Computed values

a Si dangling bond (backed by two N and one O) with Al in place of the Si near the interface of SiO2 on Si3N4, 0.7 Å into the amorphous Si3N4 from interface 2 / r²SCAN (remark: one site in one model; the glass itself may hold the carrier; includes a wider rearrangement of the stack; the same calculation in HSE06 missed its lab check) / ε(0/-1) − E$_{VBM}$, a-Si$_{3}$N$_{4}$: 3.10 eV